DFT results

When Al(CH3)3* → Al(CH3)2* + CH3* on F-precovered (9.8 nm⁻²) Al/Ir-terminated IrAl(110) (lateral cell area: 1.02 nm²) is calculated with harmonic transition-state theory on rev-vdW-DF2 (remark: this method missed its lab check on clean surfaces' barriers; the surface itself rearranges; the layer rearranges into a higher form than its reference, and a lower one may exist; an adsorbed state may be short-lived; it may split as it lands; the layer has a lower arrangement that the search missed; the search may have missed a lower arrangement of the layer; may include a further rebuilding of the surface; an earlier saddle may be higher), the log10 of the forward rate constant in s⁻¹ (200 °C) is 11.5, the log10 of the forward rate constant in s⁻¹ (300 °C) is 11.7 and the log10 of the forward rate constant in s⁻¹ (400 °C) is 11.9.
We ran harmonic transition-state theory on RPBE//rev-vdW-DF2 on the reaction CCCH2CHC(O)O* + O* → CCCH2CC(O)O* + OH* on the Ir(100) surface and found that its log10 of the forward rate constant in s⁻¹ (200 °C, per site at unit coverages) is 3.0, its log10 of the forward rate constant in s⁻¹ (300 °C, per site at unit coverages) is 4.8, its log10 of the forward rate constant in s⁻¹ (400 °C, per site at unit coverages) is 6.1 and its log10 of the backward rate constant in s⁻¹ (300 °C, per site at unit coverages) is 0.2.
When the reaction Co(cyclo[CCHCHCHCH])(CO)2* → Co(CO)2* + cyclo[CCHCHCHCH]* on Co(0001) is calculated with harmonic transition-state theory on rev-vdW-DF2 (remark: this method missed its lab check on barriers; a ligand is bound by another atom than usual; an adsorbate's ring lies on the surface, and has nearly left its metal), the log10 of the forward rate constant in s⁻¹ (200 °C) is 4.4, the log10 of the forward rate constant in s⁻¹ (300 °C) is 5.9 and the log10 of the forward rate constant in s⁻¹ (400 °C) is 6.9.
We ran harmonic transition-state theory on RPBE//rev-vdW-DF2 on the elementary step SiCl4* → SiCl3* + Cl* on the Ni/Si-terminated NiSi(111) surface precovered by 1.9 acac nm⁻² (1.54 nm² cell, acac: acetylacetonate) (remark: the barrier may be too low, as DFT didn't follow the whole path; may be too fast, as any rise to the separated fragments isn't counted; the reactant is unbound in this method, so this means little) and found that its log10 of the forward rate constant in s⁻¹ (200 °C) is 4.6, its log10 of the forward rate constant in s⁻¹ (300 °C) is 6.2 and its log10 of the forward rate constant in s⁻¹ (400 °C) is 7.3.